formula & symmetry & theory & result \\
\hline
GdNaCs2Cl6 double perovskite & - & r2SCAN+rVV10 shifted to the HSE06 gap & RI (long-wavelength limit) 1.64; optical dielectric constant 2.68; refractive index at 589 nm 1.66; constringence 55; photon energy at which the direct absorption coefficient reaches 1 μm⁻¹ 6.39 eV; calculated optical absorption onset relative to Eg 0.07 eV \\
Ni3VMg2Sb3 & Cc, no. 9 & r2SCAN shifted to the HSE06 gap & RI (long-wavelength limit) 4.92; optical dielectric constant 24.2; refractive index at 589 nm 4.48; double refraction at long wavelengths 0.031; double refraction for 589 nm light 0.293; photon energy at which the direct absorption coefficient reaches 1 μm⁻¹ 0.86 eV \\
Tl3FrBr4 & Cmmm, no. 65 & r2SCAN shifted to the HSE06 gap + spin-orbit coupling & RI (long-wavelength limit) 2.06; optical dielectric constant 4.23; refractive index at 589 nm 2.17; double refraction at long wavelengths 0.006; double refraction for 589 nm light 0.007; constringence 12 \\
AgCrF5 & C2/m & r2SCAN+U shifted to the HSE06 gap & RI (long-wavelength limit) 1.81; optical dielectric constant 3.28; refractive index at 589 nm 2.17; double refraction at long wavelengths 0.524; double refraction for 589 nm light 1.203; photon energy at which the direct absorption coefficient reaches 1 μm⁻¹ 2.37 eV \\
Sc2CeRb3Se6 & C2/m, no. 12 & r2SCAN+rVV10 shifted to the HSE06 gap & RI (long-wavelength limit) 2.13; optical dielectric constant 4.53; refractive index at 589 nm 2.20; double refraction at long wavelengths 0.103; double refraction for 589 nm light 0.124; photon energy at which the direct absorption coefficient reaches 1 μm⁻¹ 3.07 eV \\
NiAlIO6 & P42nm & r2SCAN shifted to the HSE06 gap & RI (long-wavelength limit) 2.01; optical dielectric constant 4.03; refractive index at 589 nm 2.06; double refraction at long wavelengths 0.085; double refraction for 589 nm light 0.081; constringence 23 \\
NiSe2O5 & C2/c, no. 15 & r2SCAN+U shifted to the HSE06 gap & RI (long-wavelength limit) 1.99; optical dielectric constant 3.97; refractive index at 589 nm 2.04; double refraction at long wavelengths 0.235; double refraction for 589 nm light 0.264; constringence 28 \\
C14H9Cu2N5S2 & P-1, no. 2 & r2SCAN+rVV10 shifted to the HSE06 gap & RI (long-wavelength limit) 2.08; optical dielectric constant 4.32; refractive index at 589 nm 2.28; double refraction at long wavelengths 0.632; double refraction for 589 nm light 0.884; photon energy at which the direct absorption coefficient reaches 1 μm⁻¹ 2.27 eV \\